## Ba2Cu3Se2O2(100) (space group I4/mmm), 8.0 Å film
hybrid DFT (HSE06) results
remark: doubtful: it includes the strain energy of another functional's geometry
surface formation energy: 0.62 J/m^2

## LaYBi (space group I4/mmm), (001) surface, 8.9 Å film
SevenNet-0 (machine-learned potential) results
surface formation energy: 0.53 J/m^2

## Hf2GeN(11-20) (space group P6_3/mmc), 4.8 Å film
DFT (PBEsol) results
surface formation energy: 1.93 J/m^2

## MnRh5In4(101) (space group P4/mmm), 12.4 Å film
DFT (PBEsol) results
surface formation energy: 2.11 J/m^2

## Mn3Pt(111) (space group Pm-3m), 6.2 Å film
CHGNet 0.3.0 (machine-learned potential) results
surface formation energy: 1.27 J/m^2

## Ni4Au2Sn7(100) (space group C2/m), 13.2 Å film
optPBE-vdW results
remark: doubtful: it includes the strain energy of another functional's geometry
surface formation energy: 0.81 J/m^2

## Ba2La4Sb3O2 (space group I4/mmm), (101) surface, 4.8 Å film
WC results
surface formation energy: 0.84 J/m^2

## NbCuAl(100) (space group I4mm), 4.3 Å film
DFT (r2SCAN) results
surface formation energy: 2.22 J/m^2

## Zr2Pd3NiAl2(11-20) (space group P3m1), 6.3 Å film
DFT (PBEsol) results
surface formation energy: 1.98 J/m^2

## ScMnSi (space group P4/nmm), (001) surface, 13.3 Å film
mBEEF results
remark: doubtful: it includes the strain energy of another functional's geometry
surface formation energy: 1.00 J/m^2

## ordered TaW4.5Mo0.5(10-10) (space group P-3m1), 7.8 Å film
r2SCAN+D3(BJ)-ATM results
surface formation energy: 4.01 J/m^2

## SrScAgSeTe2(110) (space group Cmcm), 8.1 Å film
DFT-LDA results
remark: doubtful: it includes the strain energy of another functional's geometry
surface formation energy: 0.65 J/m^2

## Ta2W5(0001) (space group R-3m), 19.3 Å film
MACE-MPA-0 (machine-learned potential) results
surface formation energy: 3.72 J/m^2

## PtPd (space group P-6m2), (11-20) surface, 4.1 Å film
DFT (PBEsol) results
surface formation energy: 2.19 J/m^2

## Ag2GeSTe2(010) (space group Cmc2_1), 10.9 Å film
PET-OMAD-S (machine-learned potential) results
surface formation energy: 0.21 J/m^2

## Ca2Cu3Zn (space group P63/mmc), (10-10) surface, 13.8 Å film
DFT (PBEsol) results
surface formation energy: 0.78 J/m^2

## Ga2Sn2Bi(100) (space group P4/mbm), 8.5 Å film
DFT (PBEsol) results
surface formation energy: 0.46 J/m^2

## Ni3GeSe4(100) (space group I-42m), 10.7 Å film
MACE-MPA-0 (machine-learned potential) results
surface formation energy: 0.57 J/m^2

## PtCu3(100) (space group I4/mmm), 3.7 Å film
hybrid DFT (HSE06) results
remark: doubtful: it includes the strain energy of another functional's geometry
surface formation energy: 1.59 J/m^2

## La4Ag2O(100) (space group I4/mmm), 12.4 Å film
hybrid DFT (HSE06) results
remark: doubtful: it includes the strain energy of another functional's geometry
surface formation energy: 0.86 J/m^2

## Sc3Zn4Al2 (space group C2/m), (001) surface, 14.5 Å film
r2SCAN+D3(BJ)-ATM results
surface formation energy: 1.42 J/m^2

## SrScSn(100) (space group P4/nmm), 9.5 Å film
hybrid DFT (HSE06) results
remark: doubtful: it includes the strain energy of another functional's geometry
surface formation energy: 0.85 J/m^2

## Ni3Fe(11-20) (space group R-3m), 4.9 Å film
PET-OMat-S (machine-learned potential) results
surface formation energy: 2.40 J/m^2

## TiV3(001) (space group Cmcm), 8.4 Å film
MEAM (force field) results
surface formation energy: 2.54 J/m^2

## Ta4SiSe8(001) (space group F-43m), 5.2 Å film
DFT (PBEsol) results
surface formation energy: 0.42 J/m^2

## Hf2Au8Zn(001) (space group Immm), 6.3 Å film
SevenNet-0 (machine-learned potential) results
surface formation energy: 1.23 J/m^2

## YScCS(11-20) (space group R3m), 8.9 Å film
DFT (r2SCAN) results
surface formation energy: 1.79 J/m^2

## W5Mo(100) (space group C2/m), 18.9 Å film
PET-OMAD-S (machine-learned potential) results
surface formation energy: 4.29 J/m^2

## ScCo6Ge6 (space group P6/mmm), (10-11) surface, 3.8 Å film
DFT (PBEsol) results
surface formation energy: 1.72 J/m^2

## NpAsS(100) (space group P4/nmm), 7.6 Å film
SOGGA results
remark: doubtful: it includes the strain energy of another functional's geometry
surface formation energy: 1.39 J/m^2

## Pt2NiCuAl6(11-20) (space group P3m1), 6.2 Å film
hybrid DFT (HSE06) results
remark: doubtful: it includes the strain energy of another functional's geometry
surface formation energy: 1.55 J/m^2

## LaNiGeN (space group P4/nmm), (100) surface, 5.7 Å film
DFT (r2SCAN) results
surface formation energy: 1.46 J/m^2